Computed values

GaVMn<sub>2</sub> (Fm-3m) | r²SCAN | modulus of rigidity: 67 GPa | Young modulus: 165 GPa